DFT results

[r2SCAN+rVV10] amorphous SiO2 of ordinary density, built by bond switching, one triplet O2 molecule, at one cell's bottleneck, in a ring of 7 Si and 7 O atoms, centred 2.36 Å from the nearest atom of the undisturbed glass, closest contact O to O 2.48 Å, at the transition state (remark: the glass is a bond-switching model; the search can miss sites where the gas takes an electron or reacts): molecular Bader charge = -0.05 e, fraction of the free-molecule spin retained on the molecule = 0.98, bond distance within the molecule = 1.227 Å, displacement of the most displaced atom of the amorphous host = 0.40 Å, E_strain (glass) = 0.34 eV